Compound & System & Method & Remark & log10 of the uptake selectivity for Ru(0001) over AlN (ratio of rates) at 150 °C & log10 of the uptake selectivity for Ru(0001) over AlN (ratio of rates) at 250 °C & log10 of the uptake selectivity for Ru(0001) over AlN (ratio of rates) at 350 °C \\
\hline
pristine Ru(0001) vs. AlN(0001) (top Al layer capped with 75% NH2 and 25% NH3) & initial uptake of bis(ethylcyclopentadienyl)ruthenium after the inhibitor bis(dimethylamino)dimethylsilane (100 Pa; a layer with a one-molecule gap in each cell wherever it stays), partial pressure of the precursor: 10 Pa & transition-state theory on optB88-vdW//r²SCAN+rVV10 (no better than guessing on published processes) & r2SCAN+rVV10 missed its lab check on sticking probabilities; first steps on ideal surfaces, not a film's selectivity; this approach missed its lab check on selectivity; uptake on AlN may be too low; uptake on Ru(0001) may be too high & 32.4 & 27.1 & 23.4 \\